formula & space group & method & energy of formation [eV per atom] & measured \\
\hline
PbS (lead(II) sulfide) & P$\bar{1}$, no. 2 & r2SCAN+rVV10 & -0.63 & PbS (rocksalt, Fm-3m): formation enthalpy -98.3 kJ/mol (300 K) \\
Zr$_{5}$InB$_{8}$Sb & P3m1, no. 156 & r2SCAN+rVV10 & -0.92 & - \\
LaNb$_{3}$O$_{9}$ & C2/m, no. 12 & PBEsol & -2.94 & - \\
LuTa3O9 & P21/m & r2SCANh & -3.30 & - \\
Sc$_{6}$AsS$_{3}$ & P2$_{1}$/m, no. 11 & r2SCAN & -1.57 & - \\
Ag$_{6}$Al$_{8}$S$_{15}$ & F23, no. 196 & r2SCAN+rVV10 & -0.81 & - \\
Ir$_{2}$FeAl & Fm$\bar{3}$m, no. 225 & r2SCAN & -0.61 & - \\
Li$_{2}$Zr$_{5}$O$_{2}$ & R3m, no. 160 & r2SCAN & -1.22 & - \\
Sr$_{2}$AlO$_{3}$F & P4/nmm, no. 129 & r2SCAN+rVV10 & -3.50 & - \\
CaZnAl$_{2}$GeTe$_{3}$ & P2$_{1}$, no. 4 & HSE06 & -0.64 & - \\
Sc6V24C25 & C2/m & r2SCAN & -0.63 & - \\
La$_{5}$As$_{4}$Se & Immm, no. 71 & r2SCAN+rVV10 & -1.96 & - \\
TlTa$_{6}$S$_{4}$ & Pmc2$_{1}$, no. 26 & r2SCAN & -0.76 & - \\
TlTa$_{2}$S$_{4}$ & Pmc2$_{1}$, no. 26 & r2SCAN & -1.16 & - \\
La2ThScNi4 & P21/m & r2SCAN & -0.34 & - \\
LiTaMo$_{3}$S$_{8}$ & P6$_{3}$/mmc, no. 194 & r2SCAN & -1.14 & - \\
BaSr$_{2}$(AsO$_{4}$)$_{2}$ & R$\bar{3}$m, no. 166 & r2SCAN & -2.51 & - \\
CaLa3Hf2Ru2O12 & P1 & r2SCAN & -3.04 & - \\
ordered PtTe$_{1.5}$S$_{0.5}$ & P$\bar{3}$m1, no. 164 & r2SCAN+rVV10 & -0.36 & - \\
Ni$_{11}$Au$_{6}$Si & P$\bar{3}$, no. 147 & r2SCAN & 0.00 & - \\
GaVSiO$_{5}$ & Pnma, no. 62 & r2SCAN & -2.60 & - \\
BaZrN$_{2}$ & P4/nmm, no. 129 & r2SCANh & -1.54 & - \\
HgGaO$_{2}$ & C2/m, no. 12 & r2SCANh & -1.39 & - \\
Ti4TaO2 & P63/mmc & r2SCAN & -1.65 & - \\
BiAs$_{3}$O$_{6}$ & P$\bar{1}$, no. 2 & r2SCAN & -1.25 & - \\
Na$_{2}$W$_{6}$N$_{9}$ & P$\bar{6}$2m, no. 189 & r2SCAN & -0.56 & - \\
KCuU$_{2}$V$_{2}$O$_{12}$ & P2$_{1}$/c, no. 14 & r2SCAN & -2.69 & - \\
MoGeSi & Pnma, no. 62 & r2SCAN & -0.26 & - \\
Pb$_{8}$ThZr$_{6}$TcO$_{24}$ & R3, no. 146 & r2SCAN & -2.56 & - \\
CdHPO$_{3}$ (cadmium phosphite) & R$\bar{3}$, no. 148 & r2SCAN & -1.68 & - \\
CuCdBeGaTe$_{4}$ & I$\bar{4}$, no. 82 & r2SCAN & -0.41 & - \\
La$_{2}$MgRe$_{3}$ & P6$_{3}$/mmc, no. 194 & r2SCAN & 0.08 & - \\